First-principles data

ordered Bi4Se0.5S2.5 [No. 12] by rev-vdW-DF2 → volume 28.7 Å³/atom
La-Ni-Ga compound La2Ni2Ga [No. 65] by PET-OMat-S (machine-learned potential) → volume 21.7 Å³/atom
Co3Rh2NiAl6 [Immm] by HISS → volume 11.8 Å³/atom
In6AlGa3P4As6 [No. 6] by MACE-MPA-0 (machine-learned potential) → volume 26.1 Å³/atom
tantalum carbide (Ta4C5) [No. 87] by r2SCAN meta-GGA → volume 12.1 Å³/atom
Na2BeGeSe4 [No. 82] by HSE06 hybrid DFT → volume 24.3 Å³/atom
Ni-In-Au-Ag compound Ni2In3Au5Ag2 [No. 44] by GGA-PBEsol → volume 16.7 Å³/atom
Sr4Li4Cu3AgO8 [No. 6] by HSE06 hybrid DFT → volume 14.5 Å³/atom